beta-trisilicon tetranitride (P6_3/m, no. 176), point defect V_Si, charge -1, spin 1/2, about C1 symmetry, nucleus: N with 1 N at 1.50 Å and 2 Si at 1.73 to 1.77 Å, part of the defect, 4.01 Å from the atom with the most spin by HSE → principal ¹⁴N hyperfine value (smallest in size) 0.00 MHz, principal ¹⁴N hyperfine value (middle in size) -0.26 MHz, principal ¹⁴N hyperfine value (largest in size) -0.27 MHz, core-polarization part of the isotropic ¹⁴N hyperfine coupling 0.01 MHz
wurtzite gallium mononitride, point defect Ni_Ga, charge -1, spin 1, about C1 symmetry, nucleus: N with 3 Ga at 1.90 to 1.92 Å and 1 Ni at 2.01 Å, 2.01 Å from the atom with the most spin, the higher in isotropic coupling's size of 2 such by HSE → principal ¹⁴N hyperfine value (smallest in size) 6.42 MHz, principal ¹⁴N hyperfine value (middle in size) 6.93 MHz, principal ¹⁴N hyperfine value (largest in size) 11.9 MHz, core-polarization part of the isotropic ¹⁴N hyperfine coupling -1.39 MHz